First-principles data

r²SCAN gives a substitutional Ca impurity at the Ti site (CaTi) in titanium monocarbide (TiC) (space group No. 225) a Bader charge of Ca of 1.24 e, a magnetic moment of Ca of 0 μB, a relaxation volume of 9.0 Å³ and a shortest Ca-C distance of 2.29 Å.